First-principles data

When LaYO2H2 (#129) is calculated with LDA (remark: doubtful: it includes the strain energy of another functional's geometry), the energy of mixing from LaOH and YOH in the P4/nmm structure is 20.38 meV/atom.

When La5Y3O8H8 (#115) is calculated with r2SCAN+rVV10 (remark: doubtful: it includes the strain energy of another functional's geometry), the energy of mixing from LaOH and YOH in the P4/nmm structure is 20.10 meV/atom.